Computed values

With r²SCAN, we obtain for monoclinic AlZn11Ca (C2/m) a spectral width of the indefinite-permittivity range of 0.00 eV and an average interband ε₂ between 800 and 2500 nm of 67.
With r2SCAN+rVV10, we obtain for monoclinic VSnKSe4 (Pm) a vanadium 3d band centre (filled states only, valence band top at zero) of -1.50 eV, a per-atom electron population of the occupied Se(4p) states of 4.7 and a selenium 4p band centre (filled states only, valence band top at zero) of -2.28 eV.